First-principles data

At the ωB97M-V/C-PCM//B3LYP-D4 level, the hydrolytic cleavage of the Si–N bond of Si(NH₂)₂-NH in the cyclic silicon nitride cluster Si(NH₂)₂NH(SiH₂NH)₃ by aqueous acid (H₃O⁺) (3 additional explicit water molecules, 1 M etchant, associative mechanism, second alternative to the lowest pathway found) (remark: this method missed its lab check; ωB97M-V's Si-N barriers are far below those from measured etch rates) shows a largest free energy barrier at 25 °C measured from the reactants or any preceding minimum of 72.1 kJ/mol.
According to ωB97M-V/C-PCM//B3LYP-D4, Ge-H bond oxidation by aqueous HO₂⁻ (SiGe cluster model GeH(SiH₃)₂-H) (+3 explicit H2O, 1 M etchant, 1-step oxidation) (remark: this method missed its lab check; probably too high, as this functional overestimates saddles with a long O-O bond; ωB97M-V's barriers for Ge and SiGe are far above those from measured etch rates) has a largest free energy barrier at 25 °C measured from the reactants or any preceding minimum of 141.9 kJ/mol and a log10 k (Eyring, per bond, k in s⁻¹, 25 °C, 1 M etchant) of -12.1.
At the LC-ωPBE-D3(BJ)/SMD//B3LYP-D4 level, H₃O⁺-mediated hydrolytic cleavage of the Si–Si bond in the silicon model cluster Si(SiH₃)₂F-SiH₃ in aqueous acid (3 additional explicit water molecules, 1 M etchant, associative mechanism) (remark: this method missed its lab check; probably too high, as the hydronium must stay beside the bond) shows a largest free energy barrier at 25 °C measured from the reactants or any preceding minimum of 177.4 kJ/mol and a log10 k (Eyring, per bond, k in s⁻¹, 25 °C, 1 M etchant) of -18.3.
According to ωB97M-V/C-PCM//B3LYP-D4, aqueous Si–Si hydrolysis of the silicon model cluster SiF₃–Si(OH)₃ (associative route in pure H₂O, 3 explicit waters in addition to the reactants) (remark: this method missed its lab check) has a largest free energy barrier at 25 °C measured from the reactants or any preceding minimum of 92.5 kJ/mol and a log10 of the Eyring rate constant per bond (s⁻¹) in pure water at 25 °C of -3.4.
At the LC-ωPBE-D3(BJ)/SMD//B3LYP-D4 level, the aqueous cleavage of the Ta-O bond of TaO(OH)2-OTaO(OH)2 (a cluster model of Ta2O5) by water (no further explicit waters, etchant at 1 mol/L, hydrolysis) (remark: this method missed its lab check; the metal has fewer neighbors than in many solids, so may react far more easily than its film; the metal may hold too few waters; ωB97M-V's barriers on metals are below measured ones; forms with a further bridge, which can be much lower, were left out) shows a largest free energy barrier at 25 °C measured from the reactants or any preceding minimum of 48.6 kJ/mol and a log10 of the Eyring rate constant per bond (s⁻¹) in pure water at 25 °C of 4.3.
At the LC-ωPBE-D3(BJ)/SMD//B3LYP-D4 level, aqueous Si-Br bond hydrolysis in the halogen-etched Si model cluster Si(SiH₃)₃-Br (no additional explicit waters, 1 M etchant, direct pathway without adduct formation) (remark: this method missed its lab check; rough, as its top isn't a saddle) shows a largest free energy barrier at 25 °C measured from the reactants or any preceding minimum of 112.7 kJ/mol and a log10 of the Eyring rate constant per bond (s⁻¹) in pure water at 25 °C of -7.0.
According to ωB97M-V/C-PCM//B3LYP-D4, the aqueous cleavage of the Si-Si bond of SiH2-SiH2 in the ring SiH2(SiH2)4 (a cluster model of amorphous silicon) by HF (microsolvated by 3 additional H2O, c(etchant) = 1 mol/L, direct path without an adduct) (remark: this method missed its lab check) has a largest free energy barrier at 25 °C measured from the reactants or any preceding minimum of 115.5 kJ/mol and a log10 k (Eyring, per bond, k in s⁻¹, 25 °C, 1 M etchant) of -7.4.
According to PBE0-D3(BJ)/SMD//B3LYP-D4, hydrated HF₂⁻ cleaving the Ge-Ge bond of Ge(OGeH₃)(GeH₃)₂-GeH₃, a cluster model of Ge under its native oxide (microsolvated by 3 additional H2O, c(etchant) = 1 mol/L, direct path without an adduct) (remark: this method missed its lab check; ωB97M-V's barriers for Ge and SiGe are far above those from measured etch rates) has a largest free energy barrier at 25 °C measured from the reactants or any preceding minimum of 128.2 kJ/mol and a log10 k (Eyring, per bond, k in s⁻¹, 25 °C, 1 M etchant) of -9.7.
According to DLPNO-CCSD(T)/CBS//B3LYP-D4 plus ωB97M-V/SMD solvation, the aqueous oxidation of the Si-P bond of Si(OH)3-PH2 (a cluster model of phosphorus-doped silicon) by H2O2 (3 more waters included explicitly, 1 mol dm⁻³ etchant, oxidation proceeds stepwise) (remark: this method missed its lab check; a lower path may exist) has a largest free energy barrier at 25 °C measured from the reactants or any preceding minimum of 108.5 kJ/mol and a log10 k (Eyring, per bond, k in s⁻¹, 25 °C, 1 M etchant) of -6.2.
At the ωB97M-V/SMD//B3LYP-D4 level, the H₃PO₄-assisted Si-Ge hydrolysis step in aqueous etching of SiGe (modeled by the Si(GeH₃)₂(OH)-GeH₃ cluster) (extra explicit waters: 3, etchant: 1 M, mechanism: associative, path: alternative to the lowest found) (remark: this method missed its lab check; ωB97M-V's barriers for Ge and SiGe are far above those from measured etch rates) shows a largest free energy barrier at 25 °C measured from the reactants or any preceding minimum of 101.7 kJ/mol.
According to LC-ωPBE-D3(BJ)/SMD//B3LYP-D4, the aqueous cleavage of the Si-C bond of Si(CH3)(OH)2-CH3 (a cluster model of a low-k organosilicate) by HF2⁻ (3 further explicit waters, etchant at 1 mol/L, an alternative to the lowest path found, dissociative path) (remark: this method missed its lab check; rough, as a constrained structure stands in for a saddle) has a largest free energy barrier at 25 °C measured from the reactants or any preceding minimum of 178.8 kJ/mol.
At the PBE0-D3(BJ)/SMD//B3LYP-D4 level, the reaction of the HF₂⁻ ion with SiH(GeH₃)(OH)-H (a cluster model of SiGe) in water that breaks the Si-H bond (3 additional explicit water molecules, 1 M etchant, associative mechanism) (remark: this method missed its lab check) shows a largest free energy barrier at 25 °C measured from the reactants or any preceding minimum of 59.0 kJ/mol and a log10 k (Eyring, per bond, k in s⁻¹, 25 °C, 1 M etchant) of 2.5.
At the PBE0-D3(BJ)/SMD//B3LYP-D4 level, the aqueous cleavage of the Sn-O bond of Sn(CH3)(OH)2-OSn(OH)2CH3 (a cluster model of a tin-oxo resist) by two HF (microsolvated by 3 additional waters, etchant at 1 mol L⁻¹ with its components already associated, alternative to the lowest-energy path found, new group first adds to the metal) (remark: this method missed its lab check; the metal has fewer neighbors than in many solids, so may react far more easily than its film; the metal may hold too few waters; ωB97M-V's barriers on metals are below measured ones; forms with a further bridge, which can be much lower, were left out) shows a largest free energy barrier at 25 °C measured from the reactants or any preceding minimum of 29.6 kJ/mol.
According to ωB97M-V/SMD//B3LYP-D4, the aqueous cleavage of the Si-Ge bond of Si(OH)-Ge at a corner of a ten-atom cage cut from silicon and capped with H, as on a (111) face, with Si elsewhere (a cluster model of SiGe) by OH⁻ (microsolvated by 3 additional H2O, c(etchant) = 1 mol/L, direct path without an adduct) (remark: this method missed its lab check; ωB97M-V's barriers for Ge and SiGe are far above those from measured etch rates) has a largest free energy barrier at 25 °C measured from the reactants or any preceding minimum of 59.5 kJ/mol, a log10 k (Eyring, per bond, k in s⁻¹, 25 °C, 1 M etchant) of 2.4 and a per-bond log_10(k_TST/L mol⁻¹ s⁻¹) at 25 °C in the dilute limit of 5.5.
According to ωB97M-V/SMD//B3LYP-D4, Si–Si bond rupture by HF in an aqueous medium for silicon modeled as SiH₃-SiH₃ (extra explicit waters: 6, etchant: 1 M, mechanism: associative, path: alternative to the lowest found) (remark: this method missed its lab check; rough, as a constrained structure stands in for a saddle) has a largest free energy barrier at 25 °C measured from the reactants or any preceding minimum of 107.0 kJ/mol.
According to DLPNO-CCSD(T)/CBS//B3LYP-D4 plus ωB97M-V/SMD solvation, In–P bond cleavage in In(OH)₂(H₂O)-PH₂ (a cluster model of InP) by OH⁻ in aqueous solution (hydrolysis reaction, 3 additional explicit waters, etchant concentration 1 mol/L) (remark: this method missed its lab check; the metal has fewer neighbors than in many solids, so may react far more easily than its film; the metal may hold too few waters; ωB97M-V's barriers on metals are below measured ones) has a largest free energy barrier at 25 °C measured from the reactants or any preceding minimum of 108.5 kJ/mol and a log10 k (Eyring, per bond, k in s⁻¹, 25 °C, 1 M etchant) of -6.2.
According to PBE0-D3(BJ)/SMD//B3LYP-D4, the aqueous cleavage of the Ga-O bond of Ga(OH)2(H2O)-OSn(OH)3 (a cluster model of an oxide of In, Ga, Zn or Sn, such as IGZO or ITO) by HF with H3O⁺ (reactants plus 3 explicit H2O, preformed etchant complex conc. 1 M, incoming group attaches to the metal first) (remark: this method missed its lab check; the metal has fewer neighbors than in many solids, so may react far more easily than its film; the metal may hold too few waters; ωB97M-V's barriers on metals are below measured ones; forms with a further bridge, which can be much lower, were left out) has a largest free energy barrier at 25 °C measured from the reactants or any preceding minimum of 45.7 kJ/mol and a log10 of the Eyring rate constant per bond (s⁻¹) at 25 °C and 1 M preassociated etchant of 4.8.
According to ωB97M-V/C-PCM//B3LYP-D4, Si-Ge bond breaking by HF(aq) plus H₃O⁺(aq) in SiGe modeled as a SiH₃-GeH₃ cluster (3 additional explicit water molecules, 1 M preassociated etchant, alternative associative pathway, not the lowest path found) (remark: this method missed its lab check; ωB97M-V's barriers for Ge and SiGe are far above those from measured etch rates) has a largest free energy barrier at 25 °C measured from the reactants or any preceding minimum of 162.5 kJ/mol.
At the ωB97M-V/SMD//B3LYP-D4 level, Ga-O cleavage by aqueous HO₂⁻ (O-O bond preserved) in a Ga(OH)₂(H₂O)-OGa(OH)₂(H₂O) cluster representing Ga₂O₃ (3 additional explicit H₂O, etchant at 1 mol L⁻¹, path starting with binding of the new group at the metal center) (remark: this method missed its lab check; the metal has fewer neighbors than in many solids, so may react far more easily than its film; the metal may hold too few waters; ωB97M-V's barriers on metals are below measured ones; forms with a further bridge, which can be much lower, were left out) shows a largest free energy barrier at 25 °C measured from the reactants or any preceding minimum of 35.3 kJ/mol and a log10 k (Eyring, per bond, k in s⁻¹, 25 °C, 1 M etchant) of 6.6.
At the ωB97M-V/C-PCM//B3LYP-D4 level, the aqueous cleavage of the Si-Si bond of SiH(NH2)2-SiH3 (a cluster model of silicon-rich nitride) by F⁻ (3 further explicit waters, etchant at 1 mol/L, associative path) (remark: this method missed its lab check) shows a largest free energy barrier at 25 °C measured from the reactants or any preceding minimum of 51.5 kJ/mol and a log10 k (Eyring, per bond, k in s⁻¹, 25 °C, 1 M etchant) of 3.8.
According to LC-ωPBE-D3(BJ)/SMD//B3LYP-D4, Si–N bond cleavage in Si(CH₃)(OH)₂-NHSiH₃ (a cluster model of SiCN) by H₂F₃⁻ in aqueous solution (extra explicit waters: 3, etchant: 1 M, mechanism: associative, path: alternative to the lowest found) (remark: this method missed its lab check; ωB97M-V's Si-N barriers are far below those from measured etch rates) has a largest free energy barrier at 25 °C measured from the reactants or any preceding minimum of 64.3 kJ/mol.
At the LC-ωPBE-D3(BJ)/SMD//B3LYP-D4 level, the aqueous cleavage of the Si-N bond of Si(NHSiH3)2(NH2)-NHSiH3 (a cluster model of silicon nitride) by HF with H3PO4 (3 further explicit waters, etchant at 1 mol/L, its parts already together, associative path) (remark: this method missed its lab check; ωB97M-V's Si-N barriers are far below those from measured etch rates) shows a largest free energy barrier at 25 °C measured from the reactants or any preceding minimum of 36.4 kJ/mol and a log10 of the Eyring rate constant per bond (s⁻¹) at 25 °C and 1 M preassociated etchant of 6.4.
According to LC-ωPBE-D3(BJ)/SMD//B3LYP-D4, acid hydrolysis of the Si–N bond in the silicon nitride cluster model Si(NH₂)₃-NH₂ by H₃O⁺ in aqueous solution (no explicit water beyond the model, etchant concentration 1 mol·L⁻¹, secondary associative path (not the lowest found)) (remark: this method missed its lab check; with so few waters the barrier may be far off; ωB97M-V's Si-N barriers are far below those from measured etch rates) has a largest free energy barrier at 25 °C measured from the reactants or any preceding minimum of 60.3 kJ/mol.
At the r2SCAN-D4/SMD//B3LYP-D4 level, the H₃PO₄-assisted Si-O hydrolysis step in aqueous etching of SiO₂ (modeled by the SiF₃-OSiF₃ cluster) (3 additional explicit water molecules, 1 M etchant, associative mechanism) (remark: this method missed its lab check) shows a largest free energy barrier at 25 °C measured from the reactants or any preceding minimum of 29.9 kJ/mol and a log10 k (Eyring, per bond, k in s⁻¹, 25 °C, 1 M etchant) of 7.5.
According to LC-ωPBE-D3(BJ)/SMD//B3LYP-D4, F⁻ attack on the Si-N bond of Si(NH₂)₂-NH in the Si(NH₂)₂NH(SiH₂NH)₃ ring, a silicon nitride cluster model, in water (extra explicit waters: 3, etchant: 1 M, mechanism: associative, path: alternative to the lowest found) (remark: this method missed its lab check; ωB97M-V's Si-N barriers are far below those from measured etch rates) has a largest free energy barrier at 25 °C measured from the reactants or any preceding minimum of 92.6 kJ/mol.
At the PBE0-D3(BJ)/SMD//B3LYP-D4 level, Si-Si oxidation in the SiH₂(SiH₃)-SiH₃ silicon cluster model by H₂O₂(aq) (6 more waters included explicitly, 1 mol dm⁻³ etchant, oxidation proceeds stepwise) (remark: this method missed its lab check) shows a largest free energy barrier at 25 °C measured from the reactants or any preceding minimum of 107.2 kJ/mol and a log10 k (Eyring, per bond, k in s⁻¹, 25 °C, 1 M etchant) of -6.0.
According to ωB97M-V/SMD//B3LYP-D4, the breaking of the Si–N bond by two molecules of aqueous HF in a Si(NHSiH₃)₂F-NHSiH₃ cluster representing silicon nitride (3 additional explicit water molecules, 1 M preassociated etchant, alternative associative pathway, not the lowest path found) (remark: this method missed its lab check; ωB97M-V's Si-N barriers are far below those from measured etch rates) has a largest free energy barrier at 25 °C measured from the reactants or any preceding minimum of 69.4 kJ/mol.
At the ωB97M-V/C-PCM//B3LYP-D4 level, H₃PO₄-mediated Si–N bond cleavage in the Si(OH)₃-NHSiH₃ cluster model of SiN_x in water (6 additional explicit water molecules, 1 M etchant, associative mechanism) (remark: this method missed its lab check; ωB97M-V's Si-N barriers are far below those from measured etch rates) shows a largest free energy barrier at 25 °C measured from the reactants or any preceding minimum of 41.5 kJ/mol and a log10 k (Eyring, per bond, k in s⁻¹, 25 °C, 1 M etchant) of 5.5.
According to r2SCAN-D4/SMD//B3LYP-D4, the aqueous reaction of water with the GeS₂ model cluster GeH₂(OH)-SGeH₃ that breaks the Ge–S bond (associative route in pure H₂O, 3 explicit waters in addition to the reactants) (remark: this method missed its lab check; rough, as its top isn't a saddle) has a largest free energy barrier at 25 °C measured from the reactants or any preceding minimum of 77.3 kJ/mol and a log10 of the Eyring rate constant per bond (s⁻¹) in pure water at 25 °C of -0.8.
According to ωB97M-V/C-PCM//B3LYP-D4, the aqueous cleavage of the Si-Sb bond of SiF3-SbH2 (a cluster model of antimony-doped silicon) by HF (3 additional explicit water molecules, 1 M etchant, associative mechanism) (remark: this method missed its lab check) has a largest free energy barrier at 25 °C measured from the reactants or any preceding minimum of 67.9 kJ/mol and a log10 k (Eyring, per bond, k in s⁻¹, 25 °C, 1 M etchant) of 0.9.
At the LC-ωPBE-D3(BJ)/SMD//B3LYP-D4 level, Si–O bond cleavage in Si(OSiH₃)(OH)F-OSiH₃ (a cluster model of SiO₂) by H₂PO₄⁻ in aqueous solution (extra explicit waters: 3, etchant: 1 M, mechanism: associative, path: alternative to the lowest found) (remark: this method missed its lab check) shows a largest free energy barrier at 25 °C measured from the reactants or any preceding minimum of 49.1 kJ/mol.
According to ωB97M-V/SMD//B3LYP-D4, aqueous Si–Si hydrolysis of the silicon model cluster Si(OH)₃–SiH₂F (associative route in pure H₂O, 3 explicit waters in addition to the reactants) (remark: this method missed its lab check) has a largest free energy barrier at 25 °C measured from the reactants or any preceding minimum of 97.0 kJ/mol and a log10 of the Eyring rate constant per bond (s⁻¹) in pure water at 25 °C of -4.2.